Simulation summary

When a surface Ni atom (bonded to 4 Si, and to Cl of the adsorbate; 0.2 Å above the adsorbate-free surface's top heavy atom) beside reacted AlMe2Cl (split into CH3AlCl (on Ni and Si) and CH3 (on Si)) on bare NiSi(010), in the setting Pnma, whose b is the shortest axis (coverage 0.89 per nm²) is calculated with RPBE ΔSCF on r2SCAN+rVV10 geometries (remark: its lab check passed, but had no case like this; the thin slab distorts; the surface is metastable, as it has a lower form; other products may be lower), the Ni 2p3/2 relative binding energy (substrate line set to zero) is -0.91 eV.